Calculations on interstitial O in wurtzite GaN (space group P63mc) (neutral) with DFT (r2SCAN) (remark: rough, as an atom is too loosely held to be harmonic) yield a radial force constant of the shortest O–N pair of 23.4 eV/Å², a radial force constant of the shortest O–Ga pair of 16.2 eV/Å², an O–Ga stretching force constant for the 2nd nearest Ga atom of 8.1 eV/Å² and an O–N stretching force constant for the 2nd nearest N atom of 4.1 eV/Å².